Computed values

r²SCAN with a full core hole run on amorphous InGaO_x (In/Ga = 2/1), O atom (of a hydroxyl; neighbours Ga at 1.98 Å (which has 5 O), Ga at 2.10 Å (5 O), In at 2.14 Å (6 O); H at 1.005 Å; 1.01 Å from the defect) at interstitial H (charge +1; as a hydroxyl; nearest metals Ga at 2.5 Å, Ga at 2.6 Å, In at 2.7 Å, In at 2.8 Å and In at 2.9 Å), 1 eV smearing, energy calibration from the experimental ZnO peak position (remark: not checked against measurements; a learned potential made the glass) finished: σ_peak (O K-edge absorption, 1st of 3 peaks) = 0.87 Mb, oxygen K-edge photoabsorption cross section at peak 2 of 3 = 1.14 Mb, O K-edge absorption cross section at the 3rd of 3 peaks = 1.07 Mb
hybrid DFT (HSE06) run on wurtzite GaN (P63mc), pair made of a Mg dopant on a Ga site and a Cd dopant on a Ga site (MgGa–CdGa), total magnetic moment 1 μB for q = -1 and 0 μB for q = -2 (remark: the pair isn't bound at some charges; such values missed their lab check) finished: lattice relaxation energy in charge state -1, starting from the relaxed structure of charge state -2 = 0.43 eV, Huang–Rhys factor on the q = -1 potential energy surface, starting from the q = -2 structure = 11, effective vibrational quantum ħΩ at charge -1 along the generalized coordinate Q between charge states -1 and -2 = 31 meV, lattice relaxation energy in charge state -2, starting from the relaxed structure of charge state -1 = 0.52 eV, Huang–Rhys factor on the q = -2 potential energy surface, starting from the q = -1 structure = 12, effective vibrational quantum ħΩ at charge -2 along the generalized coordinate Q between charge states -1 and -2 = 36 meV
PBEsol ΔSCF on HSE06 geometries run on Hf0.5Zr0.5O2 on SiO2/Si(001), O atom (bonded to 2 Hf at 1.97 to 2.31 Å and 1 Zr at 2.16 Å; 3.5 Å from the defect's centre; 2.3 Å into the amorphous Hf0.5Zr0.5O2 from the SiO2/Hf0.5Zr0.5O2 interface nearest the channel's lower face) at interstitial H (charge -1; 4.4 Å into the amorphous Hf0.5Zr0.5O2 from the SiO2/Hf0.5Zr0.5O2 interface nearest the channel's lower face) in a stack (remark: atoms' shifts narrowly missed their lab check; one small model of the interface; includes a wider rearrangement of the stack; without the defect, a final state kept from drawing electrons into an empty level; not converged with the cell's size) finished: O 1s binding energy shift with respect to the same atom without the defect = -0.23 eV, initial-state part of the defect-induced O 1s BE shift (same atom, with vs. without the defect) = -0.24 eV
hybrid DFT (HSE06) run on rhombohedral LaAlO3, Nb dopant on an Al site (NbAl) finished: luminescence band width at 300 K for capture of a hole by the defect with charge +1 = 0.72 eV
optB88-vdW//rev-vdW-DF2 run on SiF3N(CH3)2 on the Ni/Si-terminated NiSi(010) surface (b < a < c setting) (remark: the same calculation in rev-vdW-DF2 missed its lab check on binding energies) finished: ΔG_ads (harmonic approximation, 200 °C, 10 Pa) = 0.74 eV, ΔG_ads (harmonic approximation, 300 °C, 10 Pa) = 1.01 eV, ΔG_ads (harmonic approximation, 400 °C, 10 Pa) = 1.28 eV
r²SCAN+rVV10 run on t-phase HfO2 (space group P42/nmc) with 6.25 cation% Mg and 6.25 cation% Mo, zero stress, one Hf28Mg2Mo2O64 special quasirandom structure (SQS) (remark: the tetragonal cell is distorted, and is tetragonal only on average) finished: average Bader charge per Mg atom = 1.78 e, average Bader charge per Hf atom = 2.73 e, average Bader charge per Mo atom = 2.83 e, average Bader charge per O atom = -1.34 e
hybrid DFT (HSE06) run on HfSiO4 (I41/amd), pair made of a Si antisite on the Hf site and a F dopant on an O site (SiHf–FO), charge +2, spin 1/2, about C1 symmetry, nucleus: O with 1 Si at 1.64 Å and 2 Hf at 2.15 to 2.23 Å, 2.55 Å from the atom with the most spin finished: ¹⁷O isotropic hyperfine coupling constant = -15.8 MHz, ¹⁷O anisotropic HFCC A_aniso (A∥ = A_iso + 2A_aniso) = -16.5 MHz, N↑ − N↓ in the atom's Voronoi cell = 0.094 electrons, spin-up minus spin-down s occupation in the atom's PAW sphere = 0.003 electrons, p-orbital spin population in the atom's PAW sphere = 0.084 electrons
transition-state theory on r²SCAN+rVV10 with PBEsol's prefactor run on isolated Cr adatom at the B-type step (triangular microfacet) on Rh(111) (remark: this method missed its lab check on barriers; the slab's magnetism may be an artefact; only a scale, as the barrier is under 3 kT) finished: rate constant k(250 °C) per path for terrace hops = 2e+11 s⁻¹, rate constant k(400 °C) per path for terrace hops = 3.5e+11 s⁻¹
RPBE on rescaled rev-vdW-DF2 geometries run on Cl in a subsurface interstitial site below the mixed Si–Ti terminated (131) face of C54-phase TiSi2, lattice labelled with a < b < c, θ = 1.4 Cl atoms nm⁻², preferred site 2.15–4.3 Å deep (remark: the same calculation in rev-vdW-DF2 missed its lab check on pure metals; a host atom moved far off its site; metastable, as a structure with a displaced host atom lies over 1 eV lower) finished: energy of absorption per Cl atom from HCl gas, releasing ½ H2 gas (negative for exothermic uptake) = 4.97 eV, energy relative to adsorbed Cl = 6.63 eV
DFT (PBEsol) run on Pca2₁ Hf0.75Zr0.25O2 with 12.5% Sc on cation sites, compensated by vacancies on 3.12% of O sites, 0 GPa, one Hf21Zr7Sc4O62 quasirandom supercell, spatially uniform +P to −P switching, tetragonal pathway (remark: not checked against measurements) finished: polarization switching barrier = 25.8 meV per formula unit, end-point energy difference of the switching path (final minus initial) at fixed dopant arrangement = 5.8 meV per formula unit, switched charge density along c divided by two (Ps) = 42.9 μC/cm2
RPBE on r²SCAN geometries run on HfC (Fm-3m), Mn diffusing by the vacancy mechanism, substituting for Hf, as a complex with a vacant Hf site (remark: the same calculation in r2SCAN missed its lab check; a lower path may be missing) finished: activation energy of diffusion at a fixed vacancy concentration = 3.49 eV
DD-r²SCAN run on monoclinic HfO2 (P21/c), interstitial Ni, net spin 0 μB at charge +2 and 1 μB at charge +1 finished: (2+/+) charge transition level above the VBM = 3.09 eV, (2+/+) charge transition level below the CBM = 3.49 eV
r²SCAN+rVV10 run on Pca2₁ HfO2 with 6.25% In on cation sites, compensated by vacancies on 1.56% of O sites, (001) thin film, in-plane biaxial strain 0%, one Hf30In2O63 quasirandom supercell, homogeneous ferroelectric switching along the Pbcm path in which O²⁻ penetrates the cation planes finished: V/N_cation at the transition state = 32.73 Å^3, calculated bandgap energy (at the transition state) = 3.95 eV
rev-vdW-DF2 run on adsorbed CHNC(CH3)NC on Al/Ru-terminated RuAl(110) finished: closest C(ads)–Ru(surf) contact = 1.98 Å, closest C(ads)–Al(surf) contact = 2.29 Å, closest N(ads)–Al(surf) contact = 1.93 Å, longest C-N bond length in the adsorbate = 1.39 Å, adsorbate C–C bond length = 1.49 Å
DD-RSH-CAM run on normal spinel MgAl2O4, W dopant on an Al site (WAl) finished: shortest W–O bond length, q = 0 = 2.09 Å, off-center distance of the W dopant, charge state 0 = 0.00 Å, shortest W–O bond length, q = -1 = 2.14 Å, off-center distance of the W dopant, charge state -1 = 0.01 Å, shortest W–O bond length, q = -2 = 2.17 Å, off-center distance of the W dopant, charge state -2 = 0.24 Å
optB88-vdW//rev-vdW-DF2 run on SiHCl3 adsorbed on Si-terminated tetragonal MoSi2(112) precovered with 2.4 (CH3)3CN per nm², 1.65 nm² cell (remark: the same calculation in rev-vdW-DF2 missed its lab check on clean surfaces) finished: surface binding energy of the adsorbate, Eb (negative if bound) = -0.51 eV